Simulation summary

trigonal Zr₃STe₅ (space group P3m1, #156), Te-site Bi (site 4 of 5), 1/20 substitution | PBE+D3(BJ) | ΔE_sub: 1.33 eV
monoclinic H₄FeMnO₄ (space group P2/m, #10), Mn-site Cu, 1/4 substitution | LDA (remark: not the ground state; doubtful: it includes the strain energy of another functional's geometry) | ΔE_sub: 0.80 eV